Simulation summary

TlNi2Se2 [I4/mmm, #139]
functional: DFT (r2SCAN)
bulk modulus: 48 GPa

beta-diindium trisulfide, start: r²SCAN, carriers: electrons
functional: G₀W₀@r²SCAN, with spin-orbit coupling where it matters, averaged at 300 K, over all directions
⟨m_e*⟩ (G₀W₀): 0.19 m_0

Li15Nb16O48 [R3, #146]
functional: DFT (r2SCAN)
formation energy: -2.8 eV atom⁻¹

TiTa5 [P21/m, #11]
functional: DFT (r2SCAN)
H adsorption energy (r2SCAN): -1.153 eV